First-principles data

Heusler SnFeCo2, (110) surface plane by r2SCAN meta-GGA => vacuum work function 4.6 eV
Al5Ni2Hf (I4/mmm), (114) surface plane, no spin by r2SCAN+rVV10 => vacuum work function 4.6 eV
CuCaGe2 (Cmcm), (131) surface plane by r2SCAN meta-GGA => vacuum work function 3.9 eV
Y10In3Bi3 (P-62m), (10-12) surface by r2SCAN+rVV10 => vacuum work function 3.6 eV
AuTl8 (I4/mmm), (310) surface by r2SCAN meta-GGA => vacuum work function 3.5 eV
Sn3Te4 (R-3m), (0001) surface plane by DFT (PBEsol) => vacuum work function 4.9 eV
AlCuZr4 (I422), (332) surface plane by r2SCAN meta-GGA => vacuum work function 3.9 eV
AlBeTa4 (P4/mcc), (100) surface plane by r2SCAN meta-GGA => vacuum work function 4.3 eV
PtPb2O6 (Pnnm), (110) surface plane by r2SCAN meta-GGA => vacuum work function 6.8 eV
CoTaP (Pnma), (210) surface plane by r2SCAN meta-GGA => vacuum work function 4.4 eV
MoYC2 (Pnma), (101) surface plane by r2SCAN meta-GGA => vacuum work function 2.6 eV
Cs4O (I41/amd), (110) surface plane by r2SCAN+rVV10 => vacuum work function 1.7 eV